{"formula": "amorphous InGaZnO4 generated with a cooling rate of 3 K/ps", "case": "In atom (bonded to 6 O; to 5 O without the defect; 2.80 Å from the defect) at interstitial H (charge -1; as a hydroxyl; nearest metals Ga at 2.4 Å, Ga at 2.5 Å, Zn at 2.5 Å, Ga at 2.8 Å and In at 2.8 Å)", "xc": "DFT-r2SCAN", "remark": "such values missed their lab check, which had only other elements; a learned potential made the glass; the structure isn't a minimum in HSE06; metals trap two of the electrons, and in HSE06 such forms are almost never as stable as charge +1; includes a lasting rearrangement of the glass", "quadrupole coupling C_Q of ¹¹⁵In [MHz]": 99, "field-gradient asymmetry η": 0.67}
{"formula": "SiC", "sg": "P63mc", "case": "O on C's site at the C core of the basal 30° Shockley partial, 4H polytype, Burgers vector 1/3⟨1-100⟩, line along ⟨11-20⟩, glide plane (0001), core structure: glide set, with its core atoms paired along the line, one defect per 12.3 Å of line", "xc": "DFT-r2SCAN", "remark": "this method missed its lab check in Si", "binding energy to the dislocation (positive if they attract, Fermi level at mid-gap, charge 0 at the core and +2 in the bulk) [eV]": 3.80, "binding energy to the dislocation (positive if they attract, charge +1) [eV]": 3.87, "binding energy to the dislocation (positive if they attract, charge 0) [eV]": 4.87}
{"formula": "bare amorphous Al2O3", "case": "Cl atom (in Cl3Hf; bonded to Hf; Cl-Hf 2.35 Å) of reacted HfCl4 (split into Cl3Hf (on Al and O) and Cl (on Al)), coverage 0.90 per nm²", "xc": "r²SCAN ΔSCF on r²SCAN+rVV10 geometries", "remark": "its lab check passed, but had no case like this; one small patch, and a learned potential made the glass; other products may be lower", "core-level Cl 2p3/2 binding energy (from the vacuum level of the adsorbate-free surface, calibrated to one measured line) [eV]": 204.99}
{"formula": "EtSH adsorbed on fluorinated rutile TiO2(110), with 5.2 terminal F and 5.2 bridging F per nm²", "case": "non-dissociative adsorption, θ = 0.87 nm⁻²", "xc": "r²SCAN+rVV10", "remark": "the surface is metastable, as it has a lower form", "shortest bond from adsorbate S to surface Ti [Å]": 2.83, "shortest hydrogen bond (S-H···F, from the adsorbate's H to the acceptor) [Å]": 2.14}
{"formula": "stack of amorphous HfO2 on monolayer WSe2", "case": "interface ID: 1", "xc": "HISS", "remark": "one small model of the interface; the same calculation in HSE06 missed its lab check", "valence band offset (VBM of monolayer WSe2 less that of amorphous HfO2) [eV]": 2.90, "conduction band offset (CBM of amorphous HfO2 less that of monolayer WSe2) [eV]": 1.64}
{"formula": "a 4-atom W cluster on W(110)", "case": "lowest heaped or upright form", "xc": "r²SCAN+rVV10", "shortest W-W distance within the cluster [Å]": 2.38, "shortest distance to a surface W atom [Å]": 2.52, "net Bader charge on the cluster [e]": 0.01, "net Hirshfeld spin moment on the cluster [μB]": 0.0, "adhesion energy against the free cluster frozen in this shape (positive if bound) [eV]": 15.62}
{"formula": "amorphous phase of In-Ga-Zn-O with 1:2:1 cation stoichiometry", "case": "O atom (bonded to 3 Ga at 1.86 to 1.89 Å), defect-free, melt-quenched sample 4", "xc": "LAK on r²SCAN geometries", "remark": "such values missed their lab check; a learned potential made the glass", "quadrupole coupling C_Q of ¹⁷O [MHz]": 5.72}
{"formula": "gas-phase reaction Mg(EtCp)2 + H2O → Mg(EtCp)(OH) + EtCpH", "xc": "ωB97M(2)//PBE0-D3(BJ)", "remark": "not checked against measurements", "reaction enthalpy at 298 K [kJ/mol]": 37.7}
{"formula": "monoclinic hafnium(IV) oxide", "case": "Br-on-O substitution, 3-fold Hf-coordinated O site, mean distance 2.08 Å, total magnetic moment 0 μB for q = +1 and 1 μB for q = 0", "xc": "DFT-HSE06", "remark": "such energies were too low in their lab check", "vertical photoionization energy (electron release from charge 0) [eV]": 1.42}
{"formula": "hafnium zirconate", "sg": "Pc", "case": "Ti-on-Hf substitution adjacent to H at an interstitial site, C1-symmetric defect in the +1 charge state, polar orthorhombic host with alternating hafnium and zirconium (001) planes", "xc": "PBEsol at r²SCAN's lattice", "bond length H-O (at the defect) [Å]": 0.988, "distance H···O (to the nearest acceptor that the defect's H faces) [Å]": 2.075}
{"formula": "a 5-layer stack of BN in Ab Ca Ab Ba Ab stacking", "case": "sites lettered from the bottom, anions in capitals", "xc": "r²SCAN+rVV10", "lattice constant (fixed at the lone layer's) [Å]": 2.498}
{"formula": "dissociative electron attachment to gas-phase SiF3Br yielding SiF3⁻ + Br", "xc": "PBE0-D3(BJ)//ωB97X-D3(BJ)", "remark": "not checked against measurements", "thermochemical threshold energy at 0 K [eV]": 1.87}
{"formula": "AuAl", "sg": "P21/m", "case": "Al_Au–V_Au defect complex, cell_angle_beta 92", "xc": "DFT-r2SCAN", "remark": "not checked against measurements", "binding energy (positive if they attract) (Au vacancy and Al on Au's site) [eV]": 0.15}
{"formula": "Si(100)-2×1 saturated with one NH2 and one H per dimer (NH2 groups aligned on one side of the row)", "case": "band of the Si-N stretch of NH2 bonded to Si (mixed with the motion of the slab's own bonds; 4 modes per cell), cell area 1.2 nm²", "xc": "DFT-PBEsol", "remark": "not checked against measurements; rough, from few k-points", "infrared intensity (per cell, summed over both in-plane directions) [km/mol]": 120}
{"formula": "reaction MoO(acac)2(OH)* → MoO(acac)2* + OH* on Mo(110)", "case": "acac: acetylacetonate", "xc": "optB88-vdW//rev-vdW-DF2", "remark": "this method puts whole depositions too far uphill", "reaction energy (each species adsorbed separately) [eV]": -0.80}
{"formula": "*HCN → *CH + *N on the Co/Si-terminated CoSi(100) facet", "xc": "RPBE//rev-vdW-DF2", "remark": "not checked against measurements", "reaction energy (each species adsorbed separately) [eV]": 0.36}